Simulation summary

Y2Mg3Cu9 (C222) was studied in r2SCAN meta-GGA, where its plasma frequency equals 4.63 eV, its rms Fermi velocity equals 5.29 ×10⁵ m/s, its resistivity times mean free path equals 13.4 ×10⁻¹⁶ Ω m², its lowest plasma frequency equals 4.30 eV, its highest plasma frequency equals 4.81 eV and its resistivity times mean free path along best axis equals 12.6 ×10⁻¹⁶ Ω m².